Calculated properties

| crystal | system | method | remark | result |
|---|---|---|---|---|
| CHC(C)O(a) → CC(C)O(a) + H(a) on the Ru(10-15) facet | - | harmonic transition-state theory on RPBE//rev-vdW-DF2 | - | log10 of the forward rate constant in s⁻¹ (200 °C) 8.0; log10 of the forward rate constant in s⁻¹ (300 °C) 9.0; log10 of the forward rate constant in s⁻¹ (400 °C) 9.7; log10 of the backward rate constant in s⁻¹ (300 °C, per site at unit coverages) 8.1 |
| CH3OH* dissociation to CH3O* and H* on the Mo(110) surface at a Cp precoverage of 2.3 nm⁻² | periodic surface cell of 1.75 square nanometres | harmonic transition-state theory on RPBE//rev-vdW-DF2 | the barrier may be too high, as the path starts above the reactants' lowest state; the reactant is unbound in this method, so this means little | log10 of the forward rate constant in s⁻¹ (200 °C) 10.0; log10 of the forward rate constant in s⁻¹ (300 °C) 10.6; log10 of the forward rate constant in s⁻¹ (400 °C) 11.0 |
| *HCOOH → *CHOH + *O on CH2CHCH2*-precovered Rh(111), 3.0 CH2CHCH2* nm⁻² | periodic surface cell of 1.01 square nanometres | harmonic transition-state theory on optB88-vdW//rev-vdW-DF2 | the same calculation in rev-vdW-DF2 missed its lab check on clean surfaces' barriers | log10 of the forward rate constant in s⁻¹ (200 °C) 3.4; log10 of the forward rate constant in s⁻¹ (300 °C) 5.0; log10 of the forward rate constant in s⁻¹ (400 °C) 6.1; log10 of the backward rate constant in s⁻¹ (300 °C, per site at unit coverages) 6.6; log10 of the reaction probability per collision from the gas (300 °C, if the layer doesn't block it) -6.8 |
| IrO2(a) → IrO(a) + O(a) on the Ir(211) facet | - | harmonic transition-state theory on optB88-vdW//rev-vdW-DF2 | the same calculation in rev-vdW-DF2 missed its lab check on barriers | log10 of the forward rate constant in s⁻¹ (200 °C) 9.5; log10 of the forward rate constant in s⁻¹ (300 °C) 10.2; log10 of the forward rate constant in s⁻¹ (400 °C) 10.6; log10 of the backward rate constant in s⁻¹ (300 °C, per site at unit coverages) 1.7 |